{"compound": "GaSnIBr4", "space_group": "C2/m", "method": "r2SCAN+rVV10", "monolayer ionization energy [eV]": 6.55, "electron affinity of the monolayer [eV]": 3.64, "single-layer thickness (outermost atoms, center to center) [angstrom]": 4.05, "repeat distance per layer in the bulk [angstrom]": 6.98, "nearest atom-pair distance across the interlayer gap [angstrom]": 3.47}
{"compound": "NpS2I2", "space_group": "C2/m", "method": "r2SCAN+rVV10", "monolayer ionization energy [eV]": 6.26, "electron affinity of the monolayer [eV]": 5.27, "single-layer thickness (outermost atoms, center to center) [angstrom]": 4.06, "repeat distance per layer in the bulk [angstrom]": 6.99, "nearest atom-pair distance across the interlayer gap [angstrom]": 4.00}
{"compound": "Bi3SbSe6", "space_group": "P2_1/m", "method": "r2SCAN+rVV10", "monolayer ionization energy [eV]": 5.29, "electron affinity of the monolayer [eV]": 4.12, "single-layer thickness (outermost atoms, center to center) [angstrom]": 10.62, "repeat distance per layer in the bulk [angstrom]": 11.60, "nearest atom-pair distance across the interlayer gap [angstrom]": 3.32}
{"compound": "BiGeTe3", "space_group": "P-31m", "method": "r2SCAN+rVV10", "monolayer ionization energy [eV]": 5.47, "electron affinity of the monolayer [eV]": 4.11, "single-layer thickness (outermost atoms, center to center) [angstrom]": 4.03, "strain ε of the layer when freed from the bulk [%]": -0.4, "repeat distance per layer in the bulk [angstrom]": 7.26, "nearest atom-pair distance across the interlayer gap [angstrom]": 4.05}
{"compound": "Np2VCl8", "space_group": "C2/m", "method": "r2SCAN+U+rVV10", "monolayer ionization energy [eV]": 5.80, "electron affinity of the monolayer [eV]": 4.04, "net magnetic moment of the monolayer [μB per formula unit]": 5, "single-layer thickness (outermost atoms, center to center) [angstrom]": 4.14, "repeat distance per layer in the bulk [angstrom]": 6.07, "nearest atom-pair distance across the interlayer gap [angstrom]": 3.53}
{"compound": "La2PbAt2", "space_group": "P-3m1", "method": "r2SCAN+rVV10", "monolayer ionization energy [eV]": 4.44, "electron affinity of the monolayer [eV]": 3.94, "single-layer thickness (outermost atoms, center to center) [angstrom]": 7.78, "strain ε of the layer when freed from the bulk [%]": 0.0, "repeat distance per layer in the bulk [angstrom]": 11.17, "nearest atom-pair distance across the interlayer gap [angstrom]": 4.34}
{"compound": "Sn2VF6", "space_group": "C2/m", "method": "r2SCAN+U+rVV10", "monolayer ionization energy [eV]": 4.40, "electron affinity of the monolayer [eV]": 2.62, "single-layer thickness (outermost atoms, center to center) [angstrom]": 2.26, "repeat distance per layer in the bulk [angstrom]": 4.46, "nearest atom-pair distance across the interlayer gap [angstrom]": 2.91}
{"compound": "Ba3Hf2Se7", "space_group": "Cmmm", "method": "r2SCAN+rVV10", "monolayer ionization energy [eV]": 4.48, "electron affinity of the monolayer [eV]": 3.79, "single-layer thickness (outermost atoms, center to center) [angstrom]": 10.67, "repeat distance per layer in the bulk [angstrom]": 13.12, "nearest atom-pair distance across the interlayer gap [angstrom]": 3.63}
{"compound": "NiPt3O8", "space_group": "R-3m", "method": "r2SCAN+rVV10", "monolayer ionization energy [eV]": 7.58, "electron affinity of the monolayer [eV]": 6.44, "single-layer thickness (outermost atoms, center to center) [angstrom]": 1.98, "strain ε of the layer when freed from the bulk [%]": -0.3, "repeat distance per layer in the bulk [angstrom]": 4.26, "nearest atom-pair distance across the interlayer gap [angstrom]": 2.88}
{"compound": "FeSn2(CN)6", "space_group": "P-3", "method": "r2SCAN+rVV10", "monolayer ionization energy [eV]": 5.72, "electron affinity of the monolayer [eV]": 1.54, "single-layer thickness (outermost atoms, center to center) [angstrom]": 5.98, "strain ε of the layer when freed from the bulk [%]": 2.7, "repeat distance per layer in the bulk [angstrom]": 5.22, "nearest atom-pair distance across the interlayer gap [angstrom]": 3.07}
{"compound": "MgTlP", "space_group": "R-3m", "method": "r2SCAN+rVV10", "monolayer ionization energy [eV]": 4.29, "electron affinity of the monolayer [eV]": 2.81, "single-layer thickness (outermost atoms, center to center) [angstrom]": 7.04, "strain ε of the layer when freed from the bulk [%]": -1.3, "repeat distance per layer in the bulk [angstrom]": 9.45, "nearest atom-pair distance across the interlayer gap [angstrom]": 3.54}
{"compound": "LiPbVO4", "space_group": "P2_1/m", "method": "r2SCAN+rVV10", "monolayer ionization energy [eV]": 6.01, "electron affinity of the monolayer [eV]": 2.18, "single-layer thickness (outermost atoms, center to center) [angstrom]": 5.07, "repeat distance per layer in the bulk [angstrom]": 6.77, "nearest atom-pair distance across the interlayer gap [angstrom]": 2.75}